Computed values

Task: estimate the r²SCAN+rVV10 result for the Zr2NiGe2 (001) surface in C2/m, monoclinic (8.5 Å film).
Answer: surface energy 2.03 J/m²

Q: What does PET-OMat-S (machine-learned potential) give for the BaCo2Ga5 (010) surface in Immm, orthorhombic (10.3 Å film)?
A: The surface energy is 0.82 J/m².

Q: What does LDA give for the ScZr8 (10-10) surface in P6/mmm, hexagonal (7.4 Å film) (remark: doubtful: it includes the strain energy of another functional's geometry)?
A: The surface energy is 2.17 J/m².

Q: What does rev-vdW-DF2 give for the La3W2N6 (101) surface in I4/mmm, tetragonal (3.9 Å film) (remark: doubtful: it includes the strain energy of another functional's geometry)?
A: The surface energy is 1.63 J/m².

Task: estimate the HSE06 result for the (100) surface of ScZrTiAl in P4/nmm (10.4 Å film) (remark: doubtful: it includes the strain energy of another functional's geometry).
Answer: surface energy 1.60 J/m²

Task: estimate the HSE06 result for the CdHg2S3 (100) surface in I-4m2, tetragonal (8.3 Å film).
Answer: surface energy 0.25 J/m²

Task: estimate the r²SCAN+rVV10+SOC result for the SrMgZn (001) surface in P4/nmm, tetragonal (8.0 Å film).
Answer: surface energy 0.48 J/m²

Task: estimate the r2SCAN result for the GeSb2Te4 (10-11) surface in R-3m, rhombohedral (3.7 Å film) (remark: doubtful: it includes the strain energy of another functional's geometry).
Answer: surface energy 0.33 J/m²